First-principles data

We ran hybrid DFT (HSE06) on KOs(PO4)2 [No. 12] and found that its calculated band-gap energy is 2.43 eV. We ran r²SCAN+rVV10 on NbIBr3 [C2] and found that its calculated band-gap energy is 0.72 eV. When Pt4Se3Br2 [No. 119] is calculated with r²SCAN+rVV10, the calculated band-gap energy is 0.55 eV. When BaFeO2(OH) [No. 46] is calculated with hybrid DFT (HSE06), the calculated band-gap energy is 3.54 eV.